DFT results

LDA run on Ba2CuSi (space group R3m) finished: DOS within ~0.2 eV of EF = 0.689 states/eV per atom, Fermi-surface average of vF = 3.595 10⁵ m/s
LDA run on Ni-Cu-Al compound NiCu2Al4 (space group I4/mmm) finished: DOS within ~0.2 eV of EF = 0.224 states/eV per atom
r2SCAN+SOC run on Zr-Co-Ni compound ZrCoNi4 (space group F-43m), external pressure of 2.5 GPa finished: DOS within ~0.2 eV of EF = 0.641 states/eV per atom, highest spin magnetic moment among all atomic sites = 1.828 μ_B, max. abs. orbital moment on a single atom = 0.073 μ_B
HSE06 run on Y-Ta-Al compound YTaAl (space group P4/nmm) finished: DOS within ~0.2 eV of EF = 0.408 states/eV per atom
r2SCAN run on TiVCo2P2 (space group P-4m2) finished: DOS within ~0.2 eV of EF = 0.471 states/eV per atom, spin polarisation near the Fermi level = 88.12 %, highest spin magnetic moment among all atomic sites = 1.114 μ_B
rev-vdW-DF2 run on palladium silver boride (Pd6Ag2B) (space group Fm-3m) (remark: doubtful) finished: DOS within ~0.2 eV of EF = 0.445 states/eV per atom
PBEsol run on Hf-Au-Zn compound HfAu2Zn (space group Fm-3m) finished: DOS within ~0.2 eV of EF = 0.408 states/eV per atom, Fermi-surface average of vF = 7.267 10⁵ m/s, direction-averaged Drude plasma frequency = 6.004 eV, mean ρ0 × λ over crystal directions = 11.11 10⁻¹⁶ Ω m²
mBEEF run on lead mercury telluride (Pb3HgTe4) (space group P4/mmm) finished: DOS within ~0.2 eV of EF = 0.373 states/eV per atom
PBEsol run on C54-TiSi2, (001) biaxial strain, ε = -2.4% finished: DOS within ~0.2 eV of EF = 0.364 states/eV per atom, ΔE vs. the undeformed cell = 18.86 meV atom⁻¹, average in-plane stress (σxx + σyy)/2 (tensile > 0) = -9.796 GPa
rVV10 run on Ni-Pd-Zn compound Ni2PdZn3 (space group P4/mmm), same cell size and shape as Rh2PdZn3 finished: DOS within ~0.2 eV of EF = 0.535 states/eV per atom
PBEsol run on Al (space group Pm-3n) finished: DOS within ~0.2 eV of EF = 0.393 states/eV per atom
LDA run on Mo5Cu (space group P4/mmm) finished: DOS within ~0.2 eV of EF = 0.887 states/eV per atom